DFT results

- Cl4 O1 Ru1 Tl1, v_{Ru}⁰ in a sheet, 28-atom supercell: r²SCAN electronic DOS in a window of about ±0.4 eV centered on the Fermi energy 0.471 states/eV per atom
- Ba8 Pd2 Pt3 in C2/m, Pd_{Pt}⁰ (site 2 of 2), 26-atom supercell: HSE06 electronic DOS in a window of about ±0.4 eV centered on the Fermi energy 0.448 states/eV per atom
- Sr3Ga8 in P-1, neutral Ga vacancy (site 2 of 4), 44-atom cell: PBEsol electronic DOS in a window of about ±0.4 eV centered on the Fermi energy 0.434 states/eV per atom
- Bi3 La7 N2 in I4/mmm, v_{La}⁰ (site 3 of 3), 24-atom supercell: HSE06 electronic DOS in a window of about ±0.4 eV centered on the Fermi energy 0.551 states/eV per atom
- Co1 H6 La1 Sr1 in F4̄3m: HISS electronic DOS in a window of about ±0.4 eV centered on the Fermi energy 0.002 states/eV per atom, highest spin magnetic moment among all atomic sites 1.673 Bohr magnetons
- Ti5Te4 in I4/m, Na substituting for Ti (12-fold site), 1 in 15: SG4 electronic DOS in a window of about ±0.4 eV centered on the Fermi energy 0.809 states/eV per atom
- Co2 Ga1 Ir2 Mn2 Si1 in P4̄m2: r2SCAN+rVV10 electronic DOS in a window of about ±0.4 eV centered on the Fermi energy 0.375 states/eV per atom, near-E_F spin polarization 59.89 %, highest spin magnetic moment among all atomic sites 3.498 Bohr magnetons
- In6 La1 Y1 in P4/mmm: r2SCAN+SOC electronic DOS in a window of about ±0.4 eV centered on the Fermi energy 0.432 states/eV per atom